DFT results

At the MACE-MPA-0 (machine-learned potential) level, ZrSiO₄ (F4̄3m, no. 216) shows a bulk modulus B_0 of 99 GPa. Measurements on ZrSiO4 (zircon, I41/amd) find a bulk modulus of 227 GPa.

According to B3LYP, CaMnC₂O₆ (R3̄, no. 148) has a largest local magnetic moment (spin contribution) of 4.573 Bohr magnetons.